Computed values

| compound | system | functional | remark | result |
|---|---|---|---|---|
| isolated gold adatom on an unsupported 2H-WTe2 monolayer | - | HSE06 | such sites, shapes and spins missed their lab check | Au atom height h relative to the outer atomic plane of the sheet at charge 0 2.15 angstrom; Bader net charge on gold in charge state 0 -0.22 e; net spin magnetic moment (q = -1) 0.0 μB; shortest Au–Te interatomic distance at charge -1 3.02 angstrom; Au atom height h relative to the outer atomic plane of the sheet at charge -1 2.26 angstrom; Bader net charge on gold in charge state -1 -0.51 e |
| amorphous In-Zn oxide (In:Zn = 1:3) | O atom (bonded to 2 In and 2 Zn at 1.99 to 2.30 Å), defect-free, quenched sample 4 | r2SCAN | such values missed their lab check; a learned potential made the glass | oxygen-17 quadrupolar coupling C_Q 1.89 MHz; η_Q 0.41 |